First-principles data

HSE run on LaO [I-43m, no. 217] (remark: doubtful: it includes the strain energy of another functional's geometry) finished: E_f = -2.9 eV per atom